First-principles data

r2SCAN molecular dynamics run on free monolayer of h-BN, one impact of a neutral 25 eV Ne atom, incident along the normal, on a line that passes 0.71 Å from B at the top and 0.73 Å from N at the top, slab at 0 K (remark: not checked against measurements; one trajectory, not a mean) finished: number of ruptured substrate bonds in the final configuration = 0.00
r2SCAN molecular dynamics run on Si(111):H (one H per top Si atom) after exchange of 5.2 H per nm² for F, one impact of a neutral 25 eV Ar atom, incident along the normal, aimed at a point 0.1 Å from the highest Si atom, on a line that passes 0.10 Å from H 1.5 Å above the top and 0.10 Å from Si at the top, slab at 0 K (remark: not checked against measurements; one trajectory, not a mean) finished: broken-bond count in the slab among the atoms that remain, after relaxation = 3, number of bonds formed in the slab between the remaining atoms after relaxation = 7
r2SCAN molecular dynamics run on bare Mo(110) slab, one impact of a neutral 25 eV Xe atom, incident along the normal, aimed at a point 0.1 Å from the highest Mo atom, on a line that passes 0.10 Å from Mo at the top and 1.47 Å from Mo 2.1 Å below the top, slab at 0 K (remark: not checked against measurements; one trajectory, not a mean) finished: number of ruptured substrate bonds in the final configuration = 0.00
r2SCAN molecular dynamics run on amorphous SiO2 with 4.1 Si-CH3 per nm², one impact of a neutral 25 eV Ar atom, incident along the normal, aimed at a point 0.1 Å from the middle of the widest gap between the top atoms, on a line that passes 1.83 Å from O 1.7 Å below the top and 1.53 Å from O 2.5 Å below the top, slab at 0 K (remark: not checked against measurements; a longer run might end differently; one trajectory, not a mean; a learned potential made the glass) finished: number of ruptured substrate bonds in the final configuration = 0.00
r2SCAN molecular dynamics run on clean monoclinic HfO2(-111) surface, one impact of a neutral 25 eV Kr atom, incident along the normal, on a line that passes 0.80 Å from O 1.2 Å below the top and 1.59 Å from Hf 1.2 Å below the top, slab at 0 K (remark: not checked against measurements; one trajectory, not a mean) finished: number of ruptured substrate bonds in the final configuration = 0.00
r2SCAN molecular dynamics run on two-dimensional WSe2 monolayer, one impact of a neutral 25 eV Ar atom, incident along the normal, aimed at a point 0.1 Å from the middle of the widest gap between the top atoms, on a line that passes 1.81 Å from Se at the top and 1.94 Å from Se at the top, slab at 0 K (remark: not checked against measurements; one trajectory, not a mean) finished: number of ruptured substrate bonds in the final configuration = 0.00